{"formula": "N_O-H complex near the a-Al2O3/a-InGaZnO4 interface", "case": "at a depth of 6.6 Å in amorphous InGaZnO4 from interface 2", "xc": "HSE06 hybrid DFT", "remark": "one site in one model; includes a wider rearrangement of the stack; the passivant doesn't stay bonded at the defect; not checked against measurements", "binding energy (positive if bound) relative to interstitial H 4.7 Å into the amorphous InGaZnO4 (Fermi level at the CBM of amorphous InGaZnO4) [eV]": 0.14}